{"formula": "B2H6(ads) on clean Ti(0001)", "case": "coverage 0.84 per nm², reacted: split into BH2 (on Ti), BH3 (on Ti) and H (on Ti), 3 B-H bonds opened", "xc": "RPBE", "remark": "the slab's magnetism is unchecked", "shortest bond from adsorbate B to surface Ti [Å]": 2.22}